First-principles data

[DD-RSH-CAM] 2H-WSe2 (space group P63/mmc), interstitial Zn: nearest-neighbour Zn–Se distance, charge state +2 = 2.56 Å